{"compound": "SnHf2SiO8", "space_group": "Pmmm", "method": "SevenNet-l3i5 (machine-learned potential)", "bulk modulus [GPa]": 224}
{"compound": "HfZr2CN2", "space_group": "I4mm", "method": "DFT (PBE)", "bulk modulus [GPa]": 246}